Relaxed structures from a DFT study of the reaction Ti(N(CH3)2)3(Cp)* → Ti(CH3NCH2)(N(CH3)2)2(Cp)* + H* on Si-terminated C54-TiSi2(111) precovered with 13.2 H per nm²

They can include metastable forms and reference structures, such as a clean host or a free molecule. Learned potentials proposed many of the starting structures, and made any amorphous part.

A slab (H24Si64Ti32), relaxed in rev-vdW-DF2 with the first 40 atoms held:
120
Lattice="13.9682 0 0 -5.9337 13.0041 0 0 0 27.5" pbc="T T F"
Si 10.981 0.555 6
Si 1.509 2.181 6
Si 6.006 3.806 6
Si 10.502 5.432 6
Si 1.03 7.057 6
Si 5.526 8.683 6
Si -3.946 10.308 6
Si 0.551 11.934 6
Si 8.08 1.548 6.934
Si -1.392 3.174 6.934
Si 3.104 4.799 6.934
Si 7.601 6.425 6.934
Si -1.871 8.05 6.934
Si 2.625 9.676 6.934
Si 7.122 11.301 6.934
Si -2.35 12.927 6.934
Ti 13.449 0.798 7.256
Ti 3.977 2.423 7.256
Ti 8.473 4.049 7.256
Ti -0.999 5.674 7.256
Ti 3.498 7.3 7.256
Ti 7.994 8.925 7.256
Ti -1.478 10.551 7.256
Ti 3.019 12.176 7.256
Ti 6.051 0.165 8.19
Ti 10.548 1.791 8.19
Ti 1.076 3.416 8.19
Ti 5.572 5.042 8.19
Ti 10.068 6.667 8.19
Ti 0.597 8.293 8.19
Ti 5.093 9.918 8.19
Ti -4.379 11.544 8.19
Si 1.948 1.04 8.512
Si 6.445 2.666 8.512
Si 10.941 4.291 8.512
Si 1.469 5.917 8.512
Si 5.965 7.542 8.512
Si -3.506 9.168 8.512
Si 0.99 10.793 8.512
Si 5.486 12.419 8.512
Si 8.525 0.429 9.423
Si 13.003 2.063 9.412
Si 3.541 3.692 9.416
Si 8.043 5.287 9.434
Si 3.068 8.536 9.443
Si 7.52 10.197 9.441
Si -1.916 11.824 9.42
Si -1.473 6.958 9.47
Si 4.337 1.31 9.693
Si 8.851 2.898 9.722
Si -0.644 4.556 9.709
Si 3.847 6.144 9.731
Si 8.323 7.797 9.663
Si -1.129 9.43 9.702
Si 3.369 11.02 9.707
Si 7.87 12.669 9.751
Si 10.948 0.648 10.625
Si 5.981 3.888 10.625
Si -4.066 10.392 10.551
Si 1.514 2.243 10.658
Si 10.503 5.528 10.7
Si 1.004 7.117 10.719
Si 5.465 8.767 10.708
Si 0.546 12.025 10.683
Ti 6.258 6.371 10.929
Ti 6.888 1.54 11.037
Ti 11.289 3.13 10.968
Ti 1.837 4.736 11.005
Ti 1.314 9.618 10.967
Ti -3.211 8.075 11.145
Ti 5.819 11.264 11.077
Ti -3.625 12.839 11.053
Ti 8.439 4.054 11.939
Si 8.627 6.538 11.903
Ti 7.883 8.937 11.887
Ti -1.6 10.67 11.883
Ti 2.888 12.219 11.894
Si 4.783 0.164 11.989
Ti 13.41 0.786 12.028
Ti 3.926 2.415 11.971
Si -0.249 3.349 11.986
Ti -1.071 5.72 11.957
Ti 3.445 7.301 11.963
Si -0.737 8.27 12.014
Si 3.709 9.864 12.05
Si 4.385 4.894 12.215
Si 9.384 1.662 12.251
Si 8.304 11.413 12.298
H -2.643 12.049 12.572
H 9.49 8.483 12.942
Si 1.926 1.089 13.239
Si 6.224 3.031 13.185
Si 10.94 4.199 13.249
Si 5.965 7.417 13.227
Si -3.831 10.016 13.221
Si 0.939 10.682 13.241
Si 5.141 12.849 13.208
H 4.428 1.106 13.292
Si 1.475 5.82 13.278
H 12.063 1.088 13.377
H 0.424 1.712 13.42
H 2.59 2.519 13.436
H 7.166 4.283 13.411
H 7.863 12.523 13.425
H 9.446 4.743 13.49
H -2.349 5.63 13.481
H -0.015 6.383 13.508
H 2.186 7.227 13.516
H 4.48 7.969 13.509
H 6.674 8.837 13.459
H -0.565 11.221 13.501
H 1.665 12.085 13.494
H 6.255 6.75 14.538
H 2.131 0.462 14.587
H 6.35 2.425 14.564
H 11.203 3.552 14.575
H 1.707 5.157 14.603
H 1.177 10.018 14.563
H 5.283 12.345 14.627
H -3.826 9.852 14.729
